{"formula": "GaAlSb2(11-20) surface", "sg": "No. 160", "case": "film 10.9 angstroms in thickness", "xc": "DFT-PBE", "electron affinity [eV]": 4.0}